K2Zn2STe2 in C2/m was studied in GW (G0W0@r²SCAN), where its calculated energy band gap equals 2.92 eV.

Within r2SCAN, K2NiF4-type C2S is found to have an a-axis lattice constant of 3.566 Å, a cell parameter along the c axis of 11.64 Å, a ρ_calc of 3.864 g/cm³ and a mean nearest-neighbor separation of 1.941 Å. Experiment gives it a = 3.564, c = 11.66 Å (K2NiF4 type, synthesized at 22-26 GPa, powder X-ray diffraction). Experiment gives Ca2SiO4 (II, orthorhombic) a density of 3.28 g/cm³ (298 K).

CaNi3ZnAl in P2/m was studied in PBEsol, where its polycrystalline longitudinal sound velocity equals 5.730 km/s, its shear sound speed (polycrystalline) equals 3.170 km/s and its θ_D from elastic constants equals 430.9 K.

Al5P2AsSb2 in R3m (on the lattice of Ga5P2AsSb2) was studied in MACE-MPA-0 (machine-learned potential) (remark: without LO-TO splitting), where its highest-frequency Γ mode without LO–TO splitting equals 413 cm⁻¹.

Y3ZrTi2N6 in C2/m was studied in PBEsol, where its electronic DOS in a window of about ±0.4 eV centered on the Fermi energy equals 0.306 states/eV per atom, its G_H equals 155.3 GPa, its E_Hill equals 377.4 GPa, its ω_max(Γ) of the simulation cell equals 600.8 cm⁻¹, its energy of mixing ΔE_mix (reference states: YTiN2 and YZrN2, both in space group R-3m) equals 15.07 meV/atom and its Voigt-Reuss-Hill Poisson ratio ν_VRH equals 0.215.

Ge6SiC in R3m (-1% uniaxial strain along [0001]) was studied in r2SCAN, where its lowest ω_opt(Γ) (< 0 if imaginary) equals 58.38 cm⁻¹.

Within MACE-MPA-0 (machine-learned potential), K3HfZr2Te6 in Cm is found to have a G_H of 16.34 GPa, an E_Hill of 41.89 GPa, an ω_max(Γ) of the simulation cell of 167.7 cm⁻¹, an energy of mixing ΔE_mix (reference states: KZrTe2 and KHfTe2, both in space group R3m) of -1.388 meV/atom, a Voigt-Reuss-Hill Poisson ratio ν_VRH of 0.282 and a polycrystalline longitudinal sound velocity of 3.169 km/s.

Within HSE06, Na2AgAuS2 in P-6m2 is found to have a calculated energy band gap of 0.00 eV.

disilver trioxide in Fdd2 (uniaxial strain ε = -1.5% along [001]) was studied in HSE06 (remark: without LO-TO splitting), where its highest-frequency Γ mode without LO–TO splitting equals 608 cm⁻¹.

Within r2SCAN, In4N3P in I-42m is found to have a ρ_calc of 6.213 g/cm³, a mean nearest-neighbor separation of 2.221 Å, an a-axis lattice constant of 5.253 Å, a cell parameter along the c axis of 10.31 Å and an average In-site bond length (4 nearest neighbors) of 2.268 Å.

Within LDA, Cs2CaI4 in I4/mmm (+1.6% (001) biaxial strain) is found to have a calculated energy band gap of 3.43 eV.

CaSn2 in P-3m1 (uniaxial strain ε = +1.5% along [11-20]) was studied in LAK, where its average volume per atom equals 32.1 Å³/atom.

AlSbSe3 in C2/m (same cell size and shape as AlAsSe3) was studied in N12, where its calculated direct gap E_g,dir equals 1.003 eV.

Mg3BeH4F4 in C2 was studied in r2SCAN, where its ω_max(Γ) of the simulation cell equals 1909 cm⁻¹.

ScRhCuSi2 in F222 was studied in HSEsol+SOC, where its average volume per atom equals 14.6 Å³/atom.

Within HSE06, ordered InP0.8Sb0.2 in I-4 is found to have an average volume per atom of 27.3 Å³/atom.